Simulation summary

Crystal & Space group & System & Theory & Remark & VBM depth below vacuum [eV] \\
\hline
Al2PAs & Pca21 & (100) surface, 3.4 Å film & sX-LDA & - & 6.19 \\
MoSSe & Pnnm & freestanding sheet, layer number N = 1 & r²SCAN+D3(BJ) & - & 5.80 \\
Cd$_{5}$S$_{2}$SeTe$_{2}$ & Cm & (010)-oriented surface, film 8.7 angstroms in thickness & DFT-PBEsol & - & 5.59 \\
AlB$_{3}$N$_{4}$ & R3m & (11-20)-oriented surface, film 4.0 angstroms in thickness & hybrid DFT (HSE06) & - & 6.08 \\
Te$_{2}$Se & P6$_{3}$mc & freestanding sheet, N = 2 layers & r²SCAN+D3(BJ) & doubtful & 5.85 \\
BaCaCdPAs & Cmc2$_{1}$ & (010)-oriented surface, film 8.6 angstroms in thickness & vdW-DF & - & 1.99 \\
Sr2ScSbO6 & P21/c & (010) surface, 8.5 Å film & WC & - & 5.73 \\
SrNbNO$_{2}$ & I4cm & (100)-oriented surface, film 5.5 angstroms in thickness & hybrid DFT (HSE06) & - & 5.06 \\
Sc$_{3}$BiS$_{6}$ & P2$_{1}$/m & (010)-oriented surface, film 7.5 angstroms in thickness & DFT (r2SCAN) & - & 6.02 \\
orthorhombic BiVO$_{4}$ & - & (010)-oriented surface, film 11.9 angstroms in thickness & DFT (LDA) & - & 7.78 \\
AcAt$_{3}$ & - & (0001)-oriented film, thickness ≈ 12 Å, Br substituted for the outermost At & DFT (r2SCAN) & - & 5.50 \\
InAsO$_{4}$ & I4$_{1}$/amd & (100)-oriented surface, film 10.3 angstroms in thickness & WC & - & 7.71 \\
SrAuBiSe3 & P21/m & (110) surface, 10.8 Å film & DFT-PBEsol & - & 4.85 \\
CsAuS & Cmcm & (010)-oriented surface, film 8.4 angstroms in thickness & DFT (r2SCAN) & - & 3.95 \\
Na2Tl3Br5 & C2/m & (100) surface, 12.7 Å film & GAM & - & 5.61 \\
Zn$_{3}$SSe$_{2}$ & I-4m2 & (100)-oriented surface, film 5.9 angstroms in thickness & r²SCAN+D4 & - & 5.99 \\
Ga$_{6}$P$_{2}$As$_{3}$Sb & Cm & (010)-oriented surface, film 12.0 angstroms in thickness & DFT-PBEsol & - & 4.97 \\
Ge5SSe3Te & R3m & (11-20) surface, 5.9 Å film & HISS & - & 5.52 \\
MgMn$_{2}$F$_{6}$ & R-3 & (0001)-oriented surface, film 15.2 angstroms in thickness & HSE12 & doubtful: the cell's symmetry or starting geometry may have kept it from a lower structure & 8.88 \\
Cs4CrTe4 & I-42m & (110) surface, 10.6 Å film & DFT (r2SCAN) & - & 3.79 \\
Sr$_{2}$Cu$_{2}$ZnO$_{2}$S$_{2}$ & I4/mmm & (100)-oriented surface, film 7.9 angstroms in thickness & hybrid DFT (HSE06) & - & 4.74 \\
HfS & I41md & (110) surface, 8.3 Å film & DFT (r2SCAN) & - & 2.81 \\
CdHg4Se2Te3 & R3m & (11-20) surface, 4.5 Å film & DFT (LDA) & - & 5.32 \\
PtTeCl$_{2}$ & - & neutral platinum monovacancy (V$_\text{Pt}$) in a sheet, 32-atom host supercell & SOGGA & doubtful & 6.28 \\
RbAgH$_{2}$Br$_{4}$ & I222 & (010)-oriented surface, film 12.1 angstroms in thickness & DFT-PBEsol & - & 5.93 \\
ScSb & P6$_{3}$/mmc & (11-20)-oriented surface, film 4.1 angstroms in thickness & DFT (r2SCAN) & - & 5.82 \\
Sb$_{3}$AsSe$_{6}$ & P2$_{1}$/m & freestanding sheet, layer number N = 1 & rev-vdW-DF2 & - & 5.05 \\
TlCdFBr$_{2}$ & P2$_{1}$/m & freestanding sheet, N = 2 layers & r²SCAN+rVV10 & - & 6.86 \\
BaTlSb & P63mc & (10-10) surface, 4.2 Å film & WC & - & 3.28 \\
Al$_{2}$PN & Cm & (010)-oriented surface, film 10.4 angstroms in thickness & HSE06@PBE & - & 6.15 \\
In$_{3}$Al$_{2}$N$_{2}$P$_{3}$ & Imm2 & (010)-oriented surface, film 5.8 angstroms in thickness & DFT-PBEsol & - & 4.78 \\
BeO & P63/m & (0001) surface, 5.5 Å film & TASK & - & 7.71 \\